Simulation summary

Stillinger-Weber (force field) predicts that monoclinic ordered Cd$_{0.125}$Hg$_{0.125}$Zn$_{0.75}$Te (Cm) has a volume of 29.7 Å³ per atom. HSE predicts that hexagonal Co$_{2}$Cu$_{3}$Ti$_{3}$ (P-62m) has an electronic DOS in a window of about ±0.4 eV centered on the Fermi energy of 0.373 states/eV per atom. GGA-PBEsol predicts that a (100)-oriented surface of monoclinic BiIrSb (P2$_{1}$/c) (6.1 Å thin film) has a calculated energy gap of 0.00 eV. r²SCAN gives the (11-20) surface of K4HgP2 (R-3m) (11.2 Å film) a calculated smallest direct gap of 0.906 eV.